{"formula": "β-SiC (110)", "case": "9.3 Å film, hydrogen-capped", "xc": "DFT (r2SCAN)", "conduction band minimum below the vacuum level [eV]": 2.9}